At the HSE06 ΔSCF level, an added Mg atom (bonded to 5 O at 2.10 to 2.22 Å and 1 H at 2.14 Å; 3.7 Å into the bixbyite In2O3 from the interface) at Mg on In's site with added H (charge 0; 3.8 Å into the bixbyite In2O3 from the interface) in a stack of a-Al2O3 on bixbyite-type In2O3(001) (remark: atoms' shifts narrowly missed their lab check; one small model of the interface) shows a core-level Mg 2p binding energy (from the valence band maximum of bixbyite In2O3, calibrated to one measured line) of 47.16 eV.